Task: estimate the SevenNet-l3i5 (machine-learned potential) result for a neutral phosphorus-on-chromium antisite defect (PCr) in CrPd5P (P4/mmm, no. 123) (28-atom cell, from the pure elements).
Answer: formation energy -0.2 eV

Q: What does r2SCAN+D3(BJ) give for ordered SnZr0.5Ti0.5S2Se2 (P-1, no. 2)?
A: The average bond length from Ti to its 6 closest atoms is 2.547 Å.